DFT results

Cu (Fm-3m), foreign Bi atom on the (100) crystal face, (9 -1 1) vicinal without reconstruction, 11.4 Å wide terraces separated by steps running along [011], Bi–Bi spacing 7.6 Å parallel to the steps by RPBE on rescaled PBEsol geometries (remark: the same calculation in r2SCAN+rVV10 missed its lab check) => energy gain on moving from the preferred terrace site to the preferred step site (positive if more stable at the step) 0.15 eV, change in step energy per unit length on moving Bi from the terrace to the step -20 meV/Å, log₁₀ of the step/terrace Boltzmann population ratio per site at 25 °C (lowest-energy site of each, dilute limit) 2.6, log₁₀ of the step/terrace Boltzmann population ratio per site at 200 °C (lowest-energy site of each, dilute limit) 1.6, log₁₀ of the step/terrace Boltzmann population ratio per site at 400 °C (lowest-energy site of each, dilute limit) 1.1
W (Im-3m), foreign Mo atom on the (110) crystal face, (5 4 -1) vicinal without reconstruction, 11.6 Å wide terraces separated by steps running along [1-11], Mo–Mo spacing 8.2 Å parallel to the steps by PBEsol (remark: the same calculation in r2SCAN+rVV10 missed its lab check) => energy gain on moving from the preferred terrace site to the preferred step site (positive if more stable at the step) 0.15 eV, change in step energy per unit length on moving Mo from the terrace to the step -18 meV/Å, log₁₀ of the step/terrace Boltzmann population ratio per site at 25 °C (lowest-energy site of each, dilute limit) 2.5, log₁₀ of the step/terrace Boltzmann population ratio per site at 200 °C (lowest-energy site of each, dilute limit) 1.6, log₁₀ of the step/terrace Boltzmann population ratio per site at 400 °C (lowest-energy site of each, dilute limit) 1.1
Co (Fm-3m), foreign Al atom on the (111) crystal face, unreconstructed stepped (332) surface with 11.3 Å wide terraces separated by close-packed, {111}-microfaceted B steps, one Al every 7.3 Å along the step direction by r2SCAN+rVV10 on rescaled PBEsol geometries (remark: this method missed its lab check) => energy gain on moving from the preferred terrace site to the preferred step site (positive if more stable at the step) 0.17 eV, change in step energy per unit length on moving Al from the terrace to the step -23 meV/Å, log₁₀ of the step/terrace Boltzmann population ratio per site at 25 °C (lowest-energy site of each, dilute limit) 2.9, log₁₀ of the step/terrace Boltzmann population ratio per site at 200 °C (lowest-energy site of each, dilute limit) 1.8, log₁₀ of the step/terrace Boltzmann population ratio per site at 400 °C (lowest-energy site of each, dilute limit) 1.3
Mo (Im-3m), solute Pb on the (110) surface, unreconstructed, with the step along [1-11], on the vicinal (5 4 -1) surface with terraces 11.5 Å wide, one Pb per 8.1 Å of step by RPBE on rescaled PBEsol geometries (remark: the same calculation in r2SCAN+rVV10 missed its lab check) => energy gain on moving from the preferred terrace site to the preferred step site (positive if more stable at the step) 0.33 eV, change in step energy per unit length on moving Pb from the terrace to the step -40 meV/Å, log₁₀ of the step/terrace Boltzmann population ratio per site at 25 °C (lowest-energy site of each, dilute limit) 5.6, log₁₀ of the step/terrace Boltzmann population ratio per site at 200 °C (lowest-energy site of each, dilute limit) 3.5, log₁₀ of the step/terrace Boltzmann population ratio per site at 400 °C (lowest-energy site of each, dilute limit) 2.5
Al (Fm-3m), foreign Ag atom on the (111) crystal face, unreconstructed stepped (332) surface with 13.1 Å wide terraces separated by close-packed, {111}-microfaceted B steps, one Ag every 8.5 Å along the step direction by r2SCAN+rVV10 on rescaled PBEsol geometries (remark: this method missed its lab check; sensitive to the k-mesh) => energy gain on moving from the preferred terrace site to the preferred step site (positive if more stable at the step) 0.25 eV, change in step energy per unit length on moving Ag from the terrace to the step -29 meV/Å, log₁₀ of the step/terrace Boltzmann population ratio per site at 25 °C (lowest-energy site of each, dilute limit) 4.2, log₁₀ of the step/terrace Boltzmann population ratio per site at 200 °C (lowest-energy site of each, dilute limit) 2.7, log₁₀ of the step/terrace Boltzmann population ratio per site at 400 °C (lowest-energy site of each, dilute limit) 1.9